trigonal K4Hf5O12 (P-3m1, trigonal), ion: Li, by: interstitial, directions: 1
functional: r2SCAN (on a learned potential's structures, which DFT didn't relax again where its forces were small, with any size correction from that potential's own relaxations)
migration barrier for interstitial Li along the easiest path: 1.12 eV

double perovskite barium indium tantalate, ion: Li, by: interstitial, directions: 1
functional: r2SCAN (on a learned potential's structures, which DFT didn't relax again where its forces were small, with any size correction from that potential's own relaxations)
migration barrier for interstitial Li along the easiest path: 1.122 eV

K2Te2O5 (P21/c), ion: Li, by: interstitial, directions: 1
functional: r2SCAN (on a learned potential's structures, which DFT didn't relax again where its forces were small, with any size correction from that potential's own relaxations)
migration barrier for interstitial Li along the easiest path: 0.47 eV